Calculated properties

Mg4Ag5Bi [P4/mmm], Sn substituting for Bi, 1 in 4; SG4 (remark: doubtful); density of states within about 0.4 eV of the Fermi energy: 0.268 states/eV per atom
W$_{2}$Ta$_{2}$S$_{7}$Te [P1, #1]; HSE06+D3(BJ); density of states within about 0.4 eV of the Fermi energy: 0.331 states/eV per atom
copper germanium sulphide (Cu$_{2}$GeS$_{3}$) [Imm2, #44]; LDA; density of states within about 0.4 eV of the Fermi energy: 0.137 states/eV per atom
AlCo$_{2}$RuC [P4/mmm, #123], neutral C monovacancy, 30-atom simulation cell; r2SCAN; density of states within about 0.4 eV of the Fermi energy: 0.565 states/eV per atom; spin polarisation near the Fermi level: -48.20 %; M$_{tot}$ per cell: 10.05 μ_B; largest local magnetic moment (spin contribution): 1.178 μ_B
Hf3Ge2 [P4/mbm], Mn substituting for Hf (6-fold site), 1 in 18; PBEsol; density of states within about 0.4 eV of the Fermi energy: 0.638 states/eV per atom; spin polarisation near the Fermi level: 0.33 %; M$_{tot}$ per cell: 1.863 μ_B; largest local magnetic moment (spin contribution): 2.780 μ_B
Co$_{2}$BaO$_{3}$ [P2/m, #10]; r2SCAN; density of states within about 0.4 eV of the Fermi energy: 0.397 states/eV per atom; spin polarisation near the Fermi level: -52.86 %; largest local magnetic moment (spin contribution): 0.965 μ_B
Sn$_{4}$CuPd [Fmmm, #69]; BLYP; density of states within about 0.4 eV of the Fermi energy: 0.424 states/eV per atom
YRu2CP [C2/c], La substituting for Y, 1 in 6; rev-vdW-DF2; density of states within about 0.4 eV of the Fermi energy: 0.368 states/eV per atom
AlGa$_{3}$P$_{2}$Sb$_{2}$ [P3m1, #156], neutral Sb monovacancy (next to 3 Al and 1 Ga), 32-atom simulation cell; LDA; density of states within about 0.4 eV of the Fermi energy: 0.159 states/eV per atom
Chevrel-phase Mo$_{6}$YSe$_{8}$, P substitutional on Se (next to 3 Mo and 1 Y), site fraction 1/16; LDA; density of states within about 0.4 eV of the Fermi energy: 0.353 states/eV per atom
Al$_{3}$Ga$_{3}$N$_{5}$Sb [P3m1, #156], O substitutional on N (site 1 of 5), 5% O doping; HSE06; density of states within about 0.4 eV of the Fermi energy: 0.069 states/eV per atom
CuAuBa$_{2}$ [Pmc2$_{1}$, #26]; HSE06; density of states within about 0.4 eV of the Fermi energy: 0.555 states/eV per atom
PdPtF$_{5}$ [C2/c, #15], neutral interstitial Cu, 28-atom simulation cell; PBEsol; density of states within about 0.4 eV of the Fermi energy: 0.449 states/eV per atom; spin polarisation near the Fermi level: 16.47 %; M$_{tot}$ per cell: 1.004 μ_B; largest local magnetic moment (spin contribution): 1.104 μ_B
Ti4MoAl3 [Cm], Si substituting for Al (next to 4 Al, 2 Mo and 6 Ti), 1 in 15; PBEsol; density of states within about 0.4 eV of the Fermi energy: 0.840 states/eV per atom
Nb$_{4}$Ta$_{2}$CN$_{5}$ [C2/m, #12], neutral C on the N site (next to 5 Nb and 1 Ta), 36-atom simulation cell; OFR2; density of states within about 0.4 eV of the Fermi energy: 0.308 states/eV per atom
MAX-phase InZr$_{2}$N; r²SCAN+D3(BJ); density of states within about 0.4 eV of the Fermi energy: 0.381 states/eV per atom